Computed values

## short-circuited W(110)/Pca2_1-Hf₀.₅Zr₀.₅O₂(001)/W(110) heterostructure, 8 cation planes thick, ordered alloy, bcc W strained to fit the film, abrupt single-domain model, polarization counted from cubic fluorite, with Zr in place of all the outermost cations at its top interface, polarized away from the top interface, at the interface that the polarization points toward
r²SCAN+rVV10 results
remark: not checked against measurements
areal number density of film Hf to electrode W contacts: 15.1 per nm²
shortest distance from a film hafnium atom to an electrode tungsten atom: 2.85 Å
average Hf(film)–W(electrode) bond length: 3.30 Å